{"compound": "ScMgPd", "space_group": "Cmcm", "method": "r2SCAN meta-GGA", "σ_abs/V for a small spherical nanoparticle in water at λ = 400–700 nm [μm²/μm³]": 26, "σ_abs/V for a small spherical nanoparticle in water at λ = 700–1350 nm [μm²/μm³]": 6.5}
{"compound": "HfCuAu₄", "space_group": "C2/m", "method": "r2SCAN meta-GGA", "average partial charge on hafnium by Bader partitioning [e]": 1.91, "average partial charge on copper by Bader partitioning [e]": 0.35, "average partial charge on gold by Bader partitioning [e]": -0.56}